DFT results

| Formula | System | Theory | Remark | Result |
|---|---|---|---|---|
| TaCl5 adsorbed on Si-terminated TaSi2(10-12) precovered with 17.7 Ta per nm² | supercell area of 1.53 nm² | rev-vdW-DF2 | this method missed its lab check on clean surfaces; the surface itself rearranges; an adsorbed state may be short-lived; it may split as it lands; the layer has a lower arrangement that the search missed | adsorption energy (negative if bound) -6.18 eV; change in adsorption energy from the clean surface (positive if weaker) -4.36 eV |
| uncovered (111) face of aluminum | band of the umbrella of CH3 bonded to N (mixed with the antisymmetric deformation of CH3 bonded to N; 9 modes per cell) at the reacting site after the step Hf(NMe2)4 → Hf(NMe2)3* + NMe2*, 1.1 nm² surface cell | rev-vdW-DF2 | not checked against measurements; the product may have lower forms | infrared intensity (per cell, field normal to the surface) 3.6 km/mol |